Simulation summary

crystal & symmetry & system & method & remark & result \\
\hline
PdAu$_{2}$In$_{3}$ & R3m & under 8 GPa & RPBE & - & density of states N(E) averaged over approximately E$_{F}$ ± 0.2 eV 0.356 states/eV per atom \\
Fe$_{2}$BiTiO$_{6}$ & R3, No. 146 & - & DFT (PBEsol) & - & density of states N(E) averaged over approximately E$_{F}$ ± 0.2 eV 0.775 states/eV per atom; spin polarisation near the Fermi level 18.25 %; maximum spin magnetic moment on a single atom 3.515 μ_B \\
ScNbPTe$_{2}$ & R3m & - & PBE+D3(BJ) & - & density of states N(E) averaged over approximately E$_{F}$ ± 0.2 eV 0.686 states/eV per atom \\
rock-salt AgF & - & - & DFT (PBE) & doubtful & density of states N(E) averaged over approximately E$_{F}$ ± 0.2 eV 0.180 states/eV per atom \\
NiTeSe & P3m1 & - & DFT (PBEsol) & - & density of states N(E) averaged over approximately E$_{F}$ ± 0.2 eV 0.485 states/eV per atom; ⟨v$_{F}$⟩ 5.537 10⁵ m/s \\
TiMoGe$_{2}$Si$_{2}$ & C2 & under biaxial strain of +2.4% in the (100) plane, other dimensions fixed & DFT (PBE) & - & density of states N(E) averaged over approximately E$_{F}$ ± 0.2 eV 0.453 states/eV per atom \\
HfVSe4 & P2/m & -1.5% biaxial strain in the (100) plane & DFT (PBEsol) & doubtful: the average over energy may be far from the value at the Fermi level itself, and can even change the other way & density of states N(E) averaged over approximately E$_{F}$ ± 0.2 eV 0.452 states/eV per atom; spin polarisation near the Fermi level 60.83 % \\
Ru$_{2}$IrCuAl$_{2}$ & P4/mmm & - & DFT (PBEsol) & - & density of states N(E) averaged over approximately E$_{F}$ ± 0.2 eV 0.975 states/eV per atom \\
LiNiO$_{2}$ & P4/mmm & under biaxial strain of +1.5% in the (110) plane, other dimensions fixed & DFT (PBEsol) & - & density of states N(E) averaged over approximately E$_{F}$ ± 0.2 eV 0.713 states/eV per atom; ⟨v$_{F}$⟩ 3.472 10⁵ m/s; maximum spin magnetic moment on a single atom 0.000 μ_B; energy difference ΔE with respect to the unstrained lattice 4.635 meV/atom; average in-plane stress (tensile positive) 6.725 GPa \\
PdNb2S6 & - & sheet, +1.2% biaxial strain in its plane & DFT (PBEsol) & - & density of states N(E) averaged over approximately E$_{F}$ ± 0.2 eV 0.166 states/eV per atom \\
B2 RuSi & - & -3% axial strain in the [110] direction & r2SCAN meta-GGA & - & density of states N(E) averaged over approximately E$_{F}$ ± 0.2 eV 0.094 states/eV per atom; energy difference ΔE with respect to the unstrained lattice 9.161 meV/atom; stress along the uniaxial loading direction (positive for tension) -8.756 GPa \\
Pt$_{3}$Zn & Pm-3m & constrained to the Pt$_{3}$Sn lattice & DFT (PBEsol) & - & density of states N(E) averaged over approximately E$_{F}$ ± 0.2 eV 0.993 states/eV per atom; ⟨v$_{F}$⟩ 3.976 10⁵ m/s; Voigt–Reuss–Hill shear modulus 48.73 GPa; polycrystalline Young's modulus (Hill) 130.8 GPa; C11 183.8 GPa; C12 115.5 GPa \\
FeCoPtNi & Pmmm & biaxial ε$_{∥}$ = -0.75%, (001) plane & WC & - & density of states N(E) averaged over approximately E$_{F}$ ± 0.2 eV 0.703 states/eV per atom; ⟨v$_{F}$⟩ 3.475 10⁵ m/s; spin polarisation near the Fermi level -47.45 %; maximum spin magnetic moment on a single atom 2.912 μ_B \\
ordered PtNiSi$_{0.5}$Ge$_{1.5}$ & Pm & +2.4% axial strain in the [010] direction & DFT (PBE) & - & density of states N(E) averaged over approximately E$_{F}$ ± 0.2 eV 0.336 states/eV per atom; energy difference ΔE with respect to the unstrained lattice 2.793 meV/atom; stress along the uniaxial loading direction (positive for tension) 2.362 GPa \\
HgZn$_{2}$PSb & P4mm & - & PBE+D3(BJ) & doubtful & density of states N(E) averaged over approximately E$_{F}$ ± 0.2 eV 0.342 states/eV per atom \\
epsilon-Ag$_{3}$Sn & - & under biaxial strain of +1.6% in the (001) plane, other dimensions fixed & DFT (PBEsol) & doubtful: the k-mesh, or the interpolation on it, may be too coarse & density of states N(E) averaged over approximately E$_{F}$ ± 0.2 eV 0.258 states/eV per atom \\